[PET-OMat-S (machine-learned potential)] FeCo2Rh (space group C2/m) (remark: without LO-TO splitting): maximum zone-center phonon frequency (no LO-TO splitting) = 271 1/cm
[HSE] TaNb2MoCo8 (space group P3m1), at 10 GPa (remark: doubtful): max. atomic spin moment ms = 2.144 μ_B
[PET-OMat-S (machine-learned potential)] Cs5CoSeO2 (space group P4/mmm): volume = 38.0 A^3/atom
[GGA-PBEsol] CoGe3La (space group I4mm): electronic DOS in a window of about ±0.2 eV centered on the Fermi energy = 0.375 states/eV per atom
[rMS-RPBEl] AgPd2Zn (space group Fm-3m), input cell with Fm-3m symmetry: E_form = -0.29 eV/atom
[rev-vdW-DF2] alpha-N (space group Pa-3): volume = 20.8 A^3/atom
[HSE] AlAs3GaIn4N3 (space group Cm), P = 15 GPa: calculated Eg = 0.00 eV
[r²SCAN] TlYbO2 (space group R-3m): volume = 16.1 A^3/atom
[MACE-MPA-0 (machine-learned potential)] Gd3NSn (space group Pm-3m): E_form = -1.09 eV/atom
[B3PW91] HfPtO4 (space group I41md): calculated Eg = 3.05 eV
[HSE06+D3(BJ)] C22H12N2O2S (space group P-1) (remark: doubtful): electron effective mass = 4.89 m0
[GGA-PBEsol] ordered BeAg2Si0.5Ge0.5S4 (space group Amm2) (remark: doubtful): hole effective mass (harmonic mean over directions) = 0.439 m0
[GGA-PBEsol] GeInP (space group P6_3mc), -1.5% (11-20) biaxial strain: calculated Eg = 0.00 eV
[r²SCAN+D3(BJ)] HfPtS3Se3Zr (space group Cm): ρ_calc = 6.556 g/cm³, average nearest-neighbour interatomic distance = 2.504 angstrom, unit cell dimension a = 18.36 angstrom, unit-cell edge length b = 3.683 angstrom, c lattice constant = 5.979 angstrom, lattice parameter β (conventional cell) = 91.35 deg
[r²SCAN] F2O9Pb2Ti4 (space group C2/m), (010) in-plane biaxial strain of +2%, no out-of-plane cell relaxation: average nearest-neighbour interatomic distance = 2.006 angstrom, shortest O–X distance (X in the first shell) = 1.779 angstrom, longest O bond length in the first coordination shell = 2.116 angstrom
[r²SCAN] HgAl2Po4 (space group I-4): volume = 35.8 A^3/atom
[GGA-PBEsol] GaNiSe2 (space group P-4m2), P = 6 GPa: volume = 19.2 A^3/atom
[r²SCAN+D3(BJ)] C7H4BrNS (space group P21), at 1.5 GPa: calculated Eg = 2.45 eV
[DFT-LDA] Sc2MnCuC (space group P4/mmm) (remark: not the ground state; doubtful): B0 = 146 GPa
[WC] Ge4HfPt6 (space group P-6m2): volume = 16.4 A^3/atom
[WC] Ni3OsPt4 (space group I4/mmm): electronic DOS in a window of about ±0.2 eV centered on the Fermi energy = 1.593 states/eV per atom, spin polarisation near the Fermi level = -30.14 %, max. atomic spin moment ms = 0.539 μ_B
[r²SCAN+rVV10] ordered TiS0.5Se0.5Te (space group R3m): unit cell dimension a = 3.578 angstrom, c lattice constant = 39.23 angstrom, ρ_calc = 5.290 g/cm³, average nearest-neighbour interatomic distance = 2.592 angstrom
[GGA-PBEsol] Cd6PbS3Se4 (space group R3m): calculated Eg = 0.00 eV
[rVV10] F2Ge6H18N2Pd (space group C2/m): volume = 12.1 A^3/atom